Calculated properties

compound, space group, method, absorptive part ε_2 of the interband dielectric function averaged from 800 to 2500 nm
YNb2Si2, I4/mmm, r²SCAN, 20
CoZnGe, P4_2/mmc, r²SCAN, 11
CaAu11Ga, C2/m, r²SCAN, 46
Ag2Au8Zn3, Cmmm, r²SCAN, 40
CaYCu, I4mm, r²SCAN, 28
La8Ir3Te4S, R-3m, r²SCAN+rVV10, 8.9
Mg2RhSi, P6_3/mmc, r²SCAN, 16
Y2MgSnC, P4/mmm, r²SCAN, 16